crystal; space group; functional; result
orthorhombic LaRh3Sb; Imma; r2SCAN; "volume-specific absorption cross-section σ_abs/V of a small sphere in H₂O (400–700 nm) 16 μm²/μm³; volume-specific absorption cross-section σ_abs/V of a small sphere in H₂O (700–1350 nm) 4.6 μm²/μm³"
monoclinic SiS2; P21/c; r2SCAN+rVV10; "average Si Bader charge 2.70 e; average S Bader charge -1.35 e"